Calculated properties

Task: estimate the an independent-particle absorption spectrum (r2SCAN, shifted to HSE06's gap) result for GaAlSiO4 (space group Pna21).
Answer: birefringence at 589 nm 0.124, optical constant n at 589 nm 1.86 and theoretical absorption onset offset E_onset − Eg 0.26 eV

Task: estimate the DFT-r2SCAN result for CaIn2N2 (space group P63/mmc).
Answer: m*e along the lightest axis 0.09 m₀, heaviest principal electron mass 0.18 m₀, m*_DOS,e 0.14 m₀, vertical energy gap from the conduction band edge to the next band up 1.44 eV, minimum CB to CB+1 separation ΔE_min around the CBM 1.28 eV and energy of the lowest opposite-spin conduction state above the conduction band minimum 0.00 eV

Q: What does r2SCAN+rVV10 give for CrPS4 (space group C2/m)?
A: The ρ_calc is 2.89 g/cm³, the energy relative to competing phases is -61 meV atom⁻¹ and the cohesive energy is 3.89 eV per atom.
In the lab, CrPS4 (C2) shows a density of 2.88 g/cm³ (directly measured density).

Task: estimate the DFT-r2SCAN result for SrLaNb2O6 (space group Fm-3m).
Answer: volume per atom 13.2 A^3/atom

Task: estimate the rev-vdW-DF2 result for TiSCl (space group Pmmn).
Answer: magnetization M 0.00 μB/atom

Q: What does DFT-HSE06 give for ScTeI (space group P21/m)?
A: The theoretical electronic band gap is 1.95 eV.

Q: What does DFT-r2SCAN give for YPd2In (space group P63/mmc)?
A: The enthalpy of formation is -0.86 eV per atom.

Task: estimate the DFT-HSE06 result for Rb2HgF4 (space group I4/mmm).
Answer: theoretical Eg^dir 5.26 eV